First-principles data

| crystal | case | method | remark | result |
|---|---|---|---|---|
| gaseous SiH3(NiPr2) | - | PBE0-D3(BJ) | - | smallest Si-H interatomic distance, central atom to ligand 1.486 angstrom; longest center-to-ligand Si-H distance 1.496 angstrom; d_Si-N (central atom-ligand bond) 1.716 angstrom; q<sub>IAO</sub> of the central Si 0.76 e; Q<sub>Bader</sub> of the central Si 2.83 e |
| gaseous SiH2(C2H4)⁻ | doublet, rearranged, anion of: (ethylene)dihydridosilicon | ωB97X-D3(BJ) | the ion is at best metastable | minimum internuclear distance r<sub>min</sub>(Si–H) 1.537 angstrom; minimum internuclear distance r<sub>min</sub>(Si–C) 1.998 angstrom |